| crystal | space group | method | r2SCAN gap with the coupling [eV] |
|---|---|---|---|
| trigonal Cs₃PbCd₂F₉ | No. 164 | r2SCAN + spin-orbit coupling | 3.76 |
| rhombohedral ZnNiF₆ | No. 148 | r2SCAN + spin-orbit coupling | 1.89 |